Compound; Symmetry; Method; Debye velocity v_D [km s⁻¹]; Maximum sound velocity over all directions [km s⁻¹]; Minimum sound velocity over all directions [km s⁻¹]; Polycrystalline specific acoustic impedance ρv_L [MRayl]; Cahill's glass limit of the phonon thermal conductivity at 300 K [W/m-K]
AlSi3C3N; P3m1; r²SCAN; 8.12; 12.69; 6.64; 38.4; 1.71
AlO₆TaTi; P321; r²SCAN; 4.90; 8.28; 4.03; 51.2; 1.48
Sr2CaH6; Pnma; r²SCAN; 3.40; 5.38; 2.79; 15.3; 0.98
Cu2GeSb2S6; I-42m; optB86b-vdW; 2.02; 3.82; 1.07; 13.5; 0.46
B₂O₆SrZr; R3̄c; r²SCAN; 3.43; 7.57; 2.32; 25.6; 1.12